Simulation summary

H interstitial in amorphous In-Sn-Zn-O (In:Sn:Zn = 1:1:1), defect charge +1, hydroxyl bridging Zn and In via its O, with bonds of 1.95 and 2.12 Å respectively, H to next O 2.12 Å | r2SCAN meta-GGA (remark: a learned potential made the glass; this method's wavenumbers just missed their lab check) | O-H stretching vibration wavenumber without anharmonic correction 3604 cm-1 | d_O-H 0.972 Å | q_Bader(H) 0.60 e
amorphous SiO2 (OH/Si = 1/6, modeled as Si36O75H6), reaction Si-O + CH3OH → Si-OCH3 + H-O of one molecule with one Si-O bond, representative scissile bond of 1.64 Å, attacked Si center 4-fold coordinated by O, departing O 2-fold by Si with a bond angle of 132° | PBE0-D3(BJ) on r2SCAN+rVV10 geometries (remark: not checked against measurements; the glass is a bond-switching model; includes a lasting rearrangement of the glass) | relative energy ΔE of the reactant complex (free gas + empty glass = 0) -0.40 eV
hexagonal gallium nitride, substitutional B impurity at the Ga site complexed with a substitutional In impurity at the Ga site (B_Ga–In_Ga), charge 0, C1 symmetry, local vibrational mode: the 7th highest of 7 found about its light atoms, in a phonon gap | r2SCAN meta-GGA (remark: its lab check passed, but had no case like this; the defect has a further local mode, which wasn't calculated) | ω_harm 455 cm-1 | harmonic wavenumber ν̃ after ¹¹B → ¹⁰B isotope substitution of the defect boron atom 459 cm-1
reaction Ru(Me-amd)2(CO)2* → Ru(CH3NC(CH3)NCH2)(Me-amd)(CO)2* + H* on Ru(10-15) precovered with 1.8 Me-amd per nm², 1.69 nm² cell, Me-amd: N,N'-dimethylacetamidinate | r2SCAN+rVV10//rev-vdW-DF2 (remark: the same calculation in rev-vdW-DF2 missed its lab check on clean surfaces' barriers) | activation energy from the adsorbed reactant 0.76 eV | TS energy vs. gas-phase reactant -4.04 eV
Ru substituting for Cu at the coincidence interface of Al-terminated θ-CuAl2(001) with O-terminated α-quartz SiO2(0001), substituting on the most open Cu site, one solute atom per 1.08 nm², matched at 3:5 surface cells, rotated by 15°, SiO2 strained by 3.5% and -0.4% | r2SCAN meta-GGA (remark: not checked against measurements; an idealized interface, with no sites tried inside the SiO2; the partner has distorted) | E_seg relative to a substitutional site in bulk CuAl2 (negative if bound) -0.72 eV
the reaction Mo((CH3)3CN)2(N(CH3)2)2* → Mo((CH3)3CN)(N(CH3)2)2* + (CH3)3CN* on Mo(321) precovered with 16.2 B per nm², 1.67 nm² cell | harmonic transition-state theory on RPBE//rev-vdW-DF2 (remark: the barrier may be far too high, as the path may not begin at the reactant's lowest pose; the surface itself rearranges; only an estimate, as no saddle converged; may be too fast, as any rise to the separated fragments isn't counted) | log10 of the reactive sticking probability at 300 °C -16.9
3R-molybdenum disulphide (R3m), substitutional K impurity at the Mo site (K_Mo) | HSE06 hybrid DFT (remark: a further charge may be stable) | maximum stable charge state, q_max 0.00 e
ZrBr adsorbed on a Si-terminated ZrSi2(021) slab (axes c < a < b) | optB88-vdW//rev-vdW-DF2 (remark: the same calculation in rev-vdW-DF2 missed its lab check) | formation energy (reference species: Zr(s), HBr(g), H2(g)) -2.84 eV
beta-gallium(III) oxide (C2/m), substitutional N impurity at the O site complexed with a Ga monovacancy (N_O–V_Ga), 4 O around the Ga site (mean 1.84 Å) and 3 Ga around the O site (mean 1.87 Å), M = 1 μ_B for charge +1, 2 μ_B for charge 0, charge +1 in its metastable form | HSE06 + one-dimensional multiphonon theory (remark: it has rearranged away from the named sites; the same atoms are lower as another defect; one charge is never the lowest (negative U); one vibration describes it poorly; the host also self-traps holes; such values missed their lab check badly, and real capture can be far faster) | hole capture cross section by direct multiphonon emission at 300 K for the defect in charge state 0 7.6e-18 cm² | hole capture cross section by direct multiphonon emission at 150 K for the defect in charge state 0 7.4e-18 cm² | hole capture cross section by direct multiphonon emission at 450 K for the defect in charge state 0 1e-17 cm² | direct multiphonon rate coefficient for hole capture at T = 300 K into the defect with initial charge q = 0 4.6e-11 cm³/s | activation energy of the hole capture cross section near 300 K for charge state 0 0.01 eV
B-for-Si substitution at a Si dangling bond with three C back-bonds near the Al2O3/4H-SiC(0001) interface, d = 0.9 Å into 4H-SiC, interface 1: Al2O3/Si-face 4H-SiC(0001) | HISS (remark: one site in one model; shallow levels aren't counted) | stable charge state across the 4H-SiC band gap 0.00 e
4H-silicon carbide (P6_3mc), substitutional Ga impurity at the Si site complexed with a Si monovacancy (Ga_Si–V_Si), at two h-type Si lattice sites, spin moment 1 μB in the 0 charge state and 2 μB in the -1 charge state, the -1 state being metastable rather than the lowest-energy form | DD-r2SCAN (remark: the same atoms are lower as another defect; may be a broken-symmetry spin state; the spin is unsure; the pair isn't bound at some charges; such values missed their lab check) | structural relaxation energy of the q = 0 state from the atomic positions of the q = -1 state 0.27 eV | Huang-Rhys parameter for charge state 0, from the relaxed geometry of charge state -1 4.6 | effective phonon energy at charge 0, 0/-1 configuration coordinate 47 meV | structural relaxation energy of the q = -1 state from the atomic positions of the q = 0 state 0.31 eV | Huang-Rhys parameter for charge state -1, from the relaxed geometry of charge state 0 5.2 | effective phonon energy at charge -1, 0/-1 configuration coordinate 50 meV
baddeleyite-type hafnia, substitutional Sc impurity at the Hf site complexed with an O monovacancy (Sc_Hf–V_O), +1 charge state, on the oxygen site with 3 hafnium neighbors between 2.04 and 2.14 Å | r2SCAN meta-GGA | Bader partial charge q on one hafnium atom lying 3.8 Å from the defect center 2.66 e | Bader partial charge q on one oxygen atom lying 4.2 Å from the defect center -1.36 e | Bader partial charge q on one hafnium atom lying 4.3 Å from the defect center 2.65 e | Bader partial charge q on one oxygen atom lying 4.5 Å from the defect center -1.33 e | Bader partial charge q on one oxygen atom lying 5.2 Å from the defect center -1.33 e | Bader partial charge q on one hafnium atom lying 5.3 Å from the defect center 2.65 e
near-interface N_O in an a-Al2O3/a-InGa3Zn2O8 stack, interface 1, depth 5.2 Å into a-Al2O3, 4 aluminum neighbors | HSE06 hybrid DFT (remark: one site in one model; this method missed its lab check) | isotropic N-14 hyperfine coupling constant of the atom with the largest spin density, charge state 0 25.6 MHz
reaction Ti(CH3)Cl3(g) + Si2Cl6(g) → Ti(SiCl3)(CH3)Cl2(g) + SiCl4(g) | ωB97X-D3(BJ) | S(TS) − S(separated reactants) at 298 K and 1 bar on the singlet spin surface -194.3 J/(mol K) | ΔZPVE from the separated reactants to the singlet TS 2.9 kJ/mol
gas-phase reaction Hf(CH3O)(MeCp)2(CH3) + HOSiH2OSiH2OH → Hf(OSiH2OSiH2OH)(CH3O)(MeCp)2 + CH4, path: direct proton transfer from the second OH; second reactant: a molecular model of a pair of neighbouring silanols; surface modeled: silica | PBE0-D3(BJ)//ωB97X-D3(BJ) (remark: not checked against measurements) | activation enthalpy ΔH‡ at 298 K for the singlet pathway from isolated reactants -4.8 kJ/mol
gaseous InMe(NH2)2, name: diamido(methyl)indium | G0W0@ωB97X-D3(BJ)//ωB97X-D3(BJ) (remark: not checked against measurements) | vertical ionization energy from occupied level 2 (counted from the HOMO, degenerate levels as one) 9.5 eV | vertical ionization energy from occupied level 3 (counted from the HOMO, degenerate levels as one) 10.4 eV | vertical ionization energy from occupied level 4 (counted from the HOMO, degenerate levels as one) 11.7 eV | vertical ionization energy from occupied level 5 (counted from the HOMO, degenerate levels as one) 14.1 eV | vertical ionization energy from occupied level 6 (counted from the HOMO, degenerate levels as one) 14.3 eV | vertical ionization energy from occupied level 7 (counted from the HOMO, degenerate levels as one) 15.7 eV
initially unpassivated iridium (111) surface with oxygen adsorbed to an areal density of 11.8 atoms/nm², removal of one surface atom as Ir(g), surface unit cell of 0.76 nm² | RPBE//r2SCAN+rVV10 (remark: not checked against measurements; a rebuilt layer, which a real surface needn't reach; an upper bound) | ΔE_removal at the most favorable site found, with any ligands drawn from the surface 6.33 eV
sphalerite-type GaN with Sr and Ge occupying 8.33% and 8.33% of the cation sublattice, respectively, cell and ions relaxed to zero stress, single Ga40Sr4Ge4N48 SQS cell | r2SCAN+rVV10 | volume per cation site 23.81 Å³
ZrSiO4 (zirconium silicate) (I4_1/amd), substitutional Au impurity at the Zr site (Au_Zr) | r2SCAN with HSE06 band edges (remark: spin-orbit coupling matters here, and is left out; less sure for a partly filled d or f shell; the host's gap may be too narrow) | (+1/0) charge transition level above the VBM 0.93 eV | donor ionization energy (+1/0) 5.52 eV | acceptor ionization energy (0/-1) 1.84 eV | (0/-1) charge transition level below the CBM 4.61 eV | (-1/-2) charge transition level above the VBM 2.84 eV | (-1/-2) charge transition level below the CBM 3.61 eV
Mg-doped AlAs (F-43m, 3.4×10²⁰ cm⁻³, 1.56% of Al sites substituted), periodic dopants in charge state q = 0, undoped lattice parameters from r2SCAN, w/o SOC | TASK on r2SCAN geometries (remark: not checked against measurements) | v_doped/v_undoped (band velocity at the Fermi surface, supercell folding corrected) 0.90 | unfolded-band spectral weight at k_F 83 % | site-projected band weight on Mg (Fermi surface) 0.8 % | projection of the pristine host band onto the atom the dopant replaces, at the Fermi surface 0.2 %
S diffusion along the Cu Σ5(001) twist GB (fcc) | RPBE (remark: the same calculation in r2SCAN missed its lab check) | migration barrier of the S_Cu–V_Cu complex in the [-130] direction 0.45 eV
amorphous 1:3:6 indium-gallium-zinc oxide, Zn atom (bonded to 4 O; 3.41 Å from the defect) at an O vacancy with one H 2.9 Å away (charge -1; as H on metal; the missing O was bonded to 1 Ga and 2 Zn; the metals nearest to the vacant site are Ga at 1.5 Å, Zn at 1.7 Å, Zn at 1.8 Å, Zn at 2.7 Å and Ga at 3.3 Å) | LAK on r2SCAN geometries (remark: such values missed their lab check; a learned potential made the glass; metals trap two of the electrons, and in HSE06 such forms are almost never as stable as charge +1) | QCC C_Q for Zn-67 -23.1 MHz
Ni(cyclo[C(CHCH3)CHCHCHCH])(EtCp) adsorbed on Al-terminated NiAl(100) | RPBE//rev-vdW-DF2 (remark: the same calculation in rev-vdW-DF2 missed its lab check; a bond is so stretched that an adsorbate may be little more than its pieces) | formation energy (reference species: Ni(s), CH4(g), H2(g)) 14.54 eV
ordered Hf0.5Zr0.5O2 (P2_1), Pd at an interstitial site (Pd_i), ordered alloy, chemical potentials referenced to the elemental phases | rev-vdW-DF2 with HSE06 band edges (remark: a lower state may be missing; not checked against measurements) | formation energy with the Fermi level at midgap 5.14 eV | thermodynamically stable charge state at E_F = E_VBM + E_g/2 0.00 e